Computed values

crystal; space group; system; experimental value; theory; result
NaBaTeF; P4/nmm; -; -; DFT (PBEsol); bulk modulus 35 GPa
Be5Sc; P6/mmm; -; -; DFT (PBEsol); volume 10.2 Å3/atom
Li4SrAs2; R-3m; -; -; DFT (PBEsol); "elastic modulus C13 10.82 GPa; elastic modulus C33 85.63 GPa; elastic modulus C44 26.60 GPa; ν_H 0.167; speed of sound (longitudinal, polycrystalline) 5.021 km/s; polycrystalline shear wave velocity 3.176 km/s"
KNa2Sb; Fm-3m; -1.6% (001) biaxial strain; unstrained KNa2Sb (Fm-3m): band gap 1.0 eV; GW (G0W0 from PBE); theoretical E_g 1.66 eV
Cd3SbCl3; Pm; -; -; DFT (PBEsol); "polycrystalline shear wave velocity 1.171 km/s; Θ_D (elastic) 120.8 K"
AlBNP; Pmm2; -; -; hybrid DFT (HSE06); theoretical E_g 0.00 eV
Sc2Ni2Sn; Cmmm; -; -; DFT (PBEsol); bulk modulus 104 GPa
Ag2HgSiSe3Te; Cm; -0.75% biaxial strain in the (001) plane; -; hybrid DFT (HSE06); volume 27.2 Å3/atom